* D022 NbPd₃ (space group I4/mmm): PBE magnetization M 0.00 μB/atom
* Y₂CuO₄ (space group Cmce): r2SCAN+rVV10 magnetization M 0.00 μB/atom
* CaBiAlO₄ (space group I4mm): r²SCAN magnetization M 0.00 μB/atom
* RePt₃ (space group R3̄m): r²SCAN magnetization M 0.00 μB/atom
* CsMn₂CuSb₂ (space group I4mm): r2SCAN+rVV10 magnetization M 0.00 μB/atom
* YTiTaO₆ (space group P3̄1c): HSE06 magnetization M 0.00 μB/atom
* IrSbSe₂S (space group Pnma): r2SCAN+rVV10 magnetization M 0.00 μB/atom
* CuHgSBr (space group Pmma): r2SCAN+D4 magnetization M 0.00 μB/atom
* TmCuSi (space group P6₃/mmc): PBE (remark: 4f moments left out) magnetization M 0.00 μB/atom [expt.: saturation moment per atom = 2.03 μB (Ni2In type)]
* Sc₅Pd₄Si₆ (space group Immm): PBE magnetization M 0.00 μB/atom
* K2O2 (space group Immm): r2SCAN+rVV10 magnetization M 0.00 μB/atom
* K2S2O7 (space group P1): r²SCAN magnetization M 0.00 μB/atom
* MoCrB8 (space group P2/m): r²SCAN magnetization M 0.00 μB/atom
* KAlTe2 (space group I-4m2): r²SCAN magnetization M 0.00 μB/atom
* Ca₂Sc₂CAs₂ (space group I4/mmm): r²SCAN magnetization M 0.00 μB/atom
* MgMoO4 (space group Amm2): HSE06 magnetization M 0.00 μB/atom